{"formula": "SbBO3", "sg": "P21", "xc": "r2SCAN+D4", "net spin moment [μB per atom]": 0.00}
{"formula": "TiFeCo4Sn2", "sg": "P4/mmm, tetragonal", "xc": "DFT-r2SCAN", "remark": "the magnetic order is undecided", "net spin moment [μB per atom]": 1.00}
{"formula": "Ca3Fe2O6", "sg": "I4/mmm, tetragonal", "xc": "r2SCAN+U", "net spin moment [μB per atom]": 0.00}
{"formula": "Cs3Br2Cl", "sg": "Immm, orthorhombic", "xc": "DFT-PBE", "net spin moment [μB per atom]": 0.00}
{"formula": "Cs6TlTe2", "sg": "Immm, orthorhombic", "xc": "DFT-PBE", "net spin moment [μB per atom]": 0.00}
{"formula": "NaBe2(BO3)F2", "sg": "C2, monoclinic", "xc": "DFT-HSE06", "net spin moment [μB per atom]": 0.00}
{"formula": "PmLuO3", "sg": "Cm, monoclinic", "xc": "DFT-r2SCAN", "remark": "4f moments left out", "net spin moment [μB per atom]": 0.00}
{"formula": "ZrMoBe4", "sg": "F-43m, cubic", "xc": "DFT-r2SCAN", "net spin moment [μB per atom]": 0.23}
{"formula": "Be2(BO3)Cl", "sg": "R-3c, rhombohedral", "xc": "DFT-r2SCAN", "net spin moment [μB per atom]": 0.00}
{"formula": "CoAlSi", "sg": "P4/nmm, tetragonal", "xc": "DFT-r2SCAN", "net spin moment [μB per atom]": 0.00}
{"formula": "LiBe6H13", "sg": "P21/c, monoclinic", "xc": "DFT-r2SCAN", "net spin moment [μB per atom]": 0.00}
{"formula": "YSb(BO3)2", "sg": "R-3, rhombohedral", "xc": "DFT-PBE", "net spin moment [μB per atom]": 0.00}
{"formula": "RbLaEuF6", "sg": "P3, trigonal", "xc": "DFT-r2SCAN", "remark": "the magnetic order is undecided", "net spin moment [μB per atom]": 0.78}
{"formula": "Bi2Cu8S9", "sg": "R-3m, rhombohedral", "xc": "DFT-r2SCAN", "net spin moment [μB per atom]": 0.00}
{"formula": "La3SbSe3", "sg": "P213, cubic", "xc": "HSEsol", "net spin moment [μB per atom]": 0.00}
{"formula": "Li2PbCl4", "sg": "I4/mmm, tetragonal", "xc": "r2SCAN+rVV10", "net spin moment [μB per atom]": 0.00}